DFT results

With DD-RSH-CAM, we obtain for interstitial Ti in β-Si3N4 (P63/m) a r_min(Ti–N), charge state q = +3 of 2.25 Å, a r_min(Ti–N), charge state q = +2 of 2.39 Å, a r_min(Ti–N), charge state q = +1 of 2.43 Å, a r_min(Ti–N), charge state q = 0 of 2.44 Å and a r_min(Ti–N), charge state q = -4 of 1.96 Å.
Calculations on a Ti-on-Al substitution (Ti(Al)) in Al7BN8 (Cm) (ordered-alloy cell, site 4b, N coordination number 4, mean interatomic distance to these N atoms 1.90 Å) with DD-RSH-CAM yield a r_min(Ti–N), charge state q = -2 of 2.01 Å, a displacement of Ti from the lattice site in charge state -2 of 0.29 Å, a r_min(Ti–N), charge state q = -4 of 2.02 Å and a displacement of Ti from the lattice site in charge state -4 of 0.30 Å.